Crystal, Symmetry, Case, Theory, Remark, Lowest antisite pair formation energy [eV]
BaCdSe2 (barium cadmium selenide), Pnma, -, r2SCAN+rVV10, -, 1.72
A15 Nb3Si, Pm-3n, -, r²SCAN, -, 0.96
KCuTe, P63/mmc, -, r2SCAN+rVV10, another defect is cheaper, 2.55
B2HfNi5O10, Pnma, -, r2SCAN+U, -, 0.69
Bi2STe2, R-3m, -, HSE06+D3, -, 1.40
Sc4Mg3Cu intermetallic, P4/mmm, elements: metals, GGA-PBEsol, -, 0.37
BiInTe2 (bismuth indium telluride), R-3m, -, r2SCAN+rVV10, -, 0.60
Ag2GeMgS4, I-4, -, r2SCAN+rVV10, -, 0.36
chalcopyrite CGSe, -, -, r²SCAN, -, 1.01
SrMg2Sb2, P-3m1, -, r²SCAN, another defect is cheaper, 2.44
ordered Hg0.8Cd0.2Se, I-4m2, -, r2SCAN+rVV10, -, 0.01
chalcopyrite magnesium germanium diarsenide, -, -, HSE, -, 1.29
B2 AgSc, -, -, r²SCAN, -, 1.59
TmCuSb2 (thulium copper antimonide), P4/nmm, -, r²SCAN, another defect is cheaper, 2.94
Mn4Fe2Ga3 intermetallic, P-3m1, -, r²SCAN, -, -0.29
Ni3Si (trinickel silicide), Pm-3m, -, r²SCAN, -, 1.54